Computed values

gas-phase reaction GaF₃ + CH₃SH → Ga(CH₃S)F₂ + HF; r2SCAN-D4//ωB97X-D3(BJ); reaction enthalpy at 298 K -17.4 kJ/mol
gas-phase reaction Al(CH3CH(CH3)O)(CH3)2 + SiF(OSiH3)3 → Al(CH3CH(CH3)O)(CH3)F + Si(CH3)(OSiH3)3, second reactant: a molecular model of a fluoride; surface modeled: silica; CCSD(T)//ωB97X-D3(BJ) (remark: not checked against measurements); reaction enthalpy at 298 K -45.4 kJ/mol
gas-phase reaction SiCl₂I₂ + HI → SiClI₃ + HCl; ωB97M-V//ωB97X-D3(BJ); reaction enthalpy at 298 K 17.8 kJ/mol; Gibbs energy of reaction at 100 °C and 1 bar 20.5 kJ/mol; Gibbs energy of reaction at 200 °C and 1 bar 21.6 kJ/mol; Gibbs energy of reaction at 300 °C and 1 bar 22.8 kJ/mol; Gibbs energy of reaction at 400 °C and 1 bar 24.0 kJ/mol
gas-phase reaction Ru(C2H5)Cp(CO)2 + Si(O)(OSiH3)2 → Ru(OSi(OSiH3)2(CH2CH3))Cp(CO)2, second reactant: a molecular model of a silanone, which is an Si=O; surface modeled: silica; PW6B95-D3(BJ)//ωB97X-D3(BJ) (remark: not checked against measurements); reaction enthalpy at 298 K -212.8 kJ/mol
the gas-phase ligand exchange ScHCl2 + SiH4 → ScH2Cl + SiH3Cl; r2SCAN-D4//ωB97X-D3(BJ) (remark: not checked against measurements); reaction enthalpy at 298 K 148.0 kJ/mol
the gas-phase protolysis WO2Cl2 + H2O2 → WO2(OOH)Cl + HCl; ωB97M-V//ωB97X-D3(BJ) (remark: this method missed its lab check on transition metals' reaction enthalpies); reaction enthalpy at 298 K 7.3 kJ/mol; Gibbs energy of reaction at 100 °C and 1 bar 13.3 kJ/mol; Gibbs energy of reaction at 200 °C and 1 bar 14.8 kJ/mol; Gibbs energy of reaction at 300 °C and 1 bar 16.1 kJ/mol; Gibbs energy of reaction at 400 °C and 1 bar 17.3 kJ/mol
formation of Ir(SiH₃)(PF₃)₄ from IrH(PF₃)₄ and SiH₂ via gas-phase insertion; ωB97M-V//ωB97X-D3(BJ) (remark: this method missed its lab check on transition metals' reaction enthalpies); reaction enthalpy at 298 K -260.4 kJ/mol; Gibbs energy of reaction at 100 °C and 1 bar -191.6 kJ/mol; Gibbs energy of reaction at 200 °C and 1 bar -173.2 kJ/mol; Gibbs energy of reaction at 300 °C and 1 bar -154.8 kJ/mol; Gibbs energy of reaction at 400 °C and 1 bar -136.6 kJ/mol
Sn(CH₂)(CH₃)₃ + HBr abstraction channel of the gas-phase Br + Sn(CH₃)₄ reaction; PBE0-D3(BJ)//ωB97X-D3(BJ); reaction enthalpy at 298 K 58.8 kJ/mol
gas-phase reaction HfCl₄ + HBr → HfBrCl₃ + HCl; r2SCAN-D4//ωB97X-D3(BJ) (remark: the same calculation in ωB97M-V missed its lab check on transition metals' reaction enthalpies); reaction enthalpy at 298 K 2.6 kJ/mol
gas-phase reaction Sn(CH₃)₄ + HCOOH → Sn(HCOO)(CH₃)₃ + CH₄; PBE0-D3(BJ)//ωB97X-D3(BJ); reaction enthalpy at 298 K -89.8 kJ/mol